First-principles data

Compound; Space group; System; Method; Remark; Substitution energy [eV]
2H-WSe₂; -; W-site Cr, 1 of 8 replaced; GAM; doubtful: it includes the strain energy of another functional's geometry; 0.39
Ga4Al4N7P; Pm; Pb substituting for Al (site 1 of 4), 1 in 8; MACE-MPA-0 (machine-learned potential); -; 4.68
Au5Sn; R32; Bi substituting for Sn, 1 in 4; r2SCAN+rVV10; -; 0.63
YSc₅InN₇; #160; Sc-site Ti (site 2 of 5), 1 of 15 replaced; PET-OMat-S (machine-learned potential); -; 0.47
ZrNb₃C₃; #160; Zr-site Ti, 1 of 4 replaced; rMS-RPBEl; doubtful: it includes the strain energy of another functional's geometry; -0.09
LaAg₃Al; #107; Al-site Sn, 1 of 5 replaced; optB88-vdW; doubtful: it includes the strain energy of another functional's geometry; 0.07
Hf2Ge; I4/mcm; Au substituting for Hf, 1 in 16; PET-OMat-S (machine-learned potential); -; 1.76
Sc₂TiSnN; #123; N-site P, 1 of 6 replaced; SevenNet-l3i5 (machine-learned potential); -; 2.10
HfFe₄Pt; #216; Hf-site Ta, 1 of 4 replaced; DFT-PBEsol; -; 0.34
WTi₅C₄Si₂; #156; Si-site Bi (next to 6 Ti), 1 of 8 replaced; r2SCAN+SOC; doubtful: it includes the strain energy of another functional's geometry; 1.45
VMo₇; #166; vanadium-site Nb, 1 of 4 replaced; DFT-PBEsol; -; 0.10
HfNi2Si2; I4/mmm; Na substituting for Hf, 1 in 5; DFT-HSE06; -; 3.01